Calculated properties

1. amorphous-phase Nb2O5, reaction Nb-O + HBr → Nb-Br + H-O of one molecule with one Nb-O bond, one bond chosen for a low-lying TS, d(Nb–O) = 3.39 Å, ∠Nb–O–Nb = 113° and 134° from this bond, 5 O on the attacked Nb, 2 Nb on the leaving O: r2SCAN+rVV10 (remark: this method missed its lab check on reaction energies; a learned potential made the glass; other bonds change too; the search is unsure in glasses with a metal; the molecule falls apart with no barrier; the attacked bond doesn't fully break; counted from a lower form of the glass) reaction energy ΔE referenced to the isolated molecule and the bare glass, negative if favorable -1.00 eV
2. amorphous Ga-Zn oxide (Ga:Zn = 2:1), Zn atom (bonded to 6 O; 3.85 Å from the defect) at an O vacancy (charge +2; the missing O was bonded to 3 Ga and 1 Zn; nearest metals Ga at 2.4 Å, Ga at 2.4 Å, Ga at 2.5 Å, Zn at 2.7 Å and Zn at 3.0 Å): r2SCAN (remark: not checked against measurements; a learned potential made the glass; includes a lasting rearrangement of the glass; without the cell's charged background, about 0.2 eV higher per unit of positive charge; with the core hole its sign may differ) Zn 1s binding energy shift without final-state effects, relative to the Zn average in the defect-free film -0.21 eV, initial-state Zn 1s core-level binding energy shift relative to the same atom in the defect-free structure 0.14 eV
3. amorphous HfO2 surface with OH at an areal density of 6.7 nm⁻², C atom (bonded to 3 H and N; one of 2 alike) of intact adsorbed SiH3(NMe2), adsorbed at a surface density of 0.84 × 10¹⁴ per cm²: PBEsol ΔSCF on r2SCAN+rVV10 geometries (remark: not checked against measurements; one small patch, and a learned potential made the glass) core-level C 1s binding-energy shift (relative to C bonded to 3 H and N in gaseous SiH3(NMe2)) -1.15 eV
4. clean (10-10) surface of AlN, surface N atom (bonded to 3 Al, and to C of the adsorbate; level with the adsorbate-free surface's top heavy atom) beside intact adsorbed Ru(EtCp)2, adsorbed at a surface density of 0.59 × 10¹⁴ per cm²: r2SCAN on r2SCAN+rVV10 geometries (remark: partly dissociated, with a bond stretched by over 18%) ground-state q_Bader(N) -1.93 e, q_Bader(N) with the core hole (hole charge included) -1.55 e